With r2SCAN, we obtain for monoclinic In3AlN4 [Cm] a magnetic moment of 0.0 Bohr magnetons per atom. Calculations on orthorhombic TiTa2B4 [Immm] with r2SCAN yield a magnetic moment of 0.0 Bohr magnetons per atom. Calculations on Na3SbTe3 [P213] with r²SCANh yield a magnetic moment of 0.0 Bohr magnetons per atom. Calculations on monoclinic Gd(SH)S [P21/m] with r²SCAN+rVV10 yield a magnetic moment of 0.0 Bohr magnetons per atom. Calculations on orthorhombic Sb2O2(SO3) [Aem2] with r²SCAN+rVV10 yield a magnetic moment of 0.0 Bohr magnetons per atom. With optB86b-vdW, we obtain for monoclinic SnGe2As3 [C2/m] a magnetic moment of 0.0 Bohr magnetons per atom. Calculations on trigonal Al72AsO72N23 [P3m1] with r2SCAN yield a magnetic moment of 0.0 Bohr magnetons per atom. With r2SCAN, we obtain for calcite-type zinc carbonate a magnetic moment of 0.0 Bohr magnetons per atom. With r²SCAN+U, we obtain for monoclinic Ba15CaCu8O24 [C2] a magnetic moment of 0.0 Bohr magnetons per atom. With r²SCAN+rVV10, we obtain for triclinic Hg8Cd3RuTe12 [P1] a magnetic moment of 0.0 Bohr magnetons per atom. Calculations on triclinic Ga7Ta8ReF48 [P1] with r2SCAN (remark: the magnetic order is undecided) yield a magnetic moment of 0.1 Bohr magnetons per atom. Calculations on monoclinic Ga5As3Te3 [Cm] with r2SCAN yield a magnetic moment of 0.0 Bohr magnetons per atom.